First-principles data

[optPBE-vdW] tetragonal PdCoCaGe2 [I-4m2, no. 119], neutral palladium vacancy, periodic cell with 25 atoms: mean density of states in a window of roughly ±0.4 eV centred on E_F = 0.627 states/eV per atom, spin polarization near E_F = -1.24 %, total spin magnetic moment of the cell = 2.55 μ_B, largest atomic spin magnetic moment = 0.817 μ_B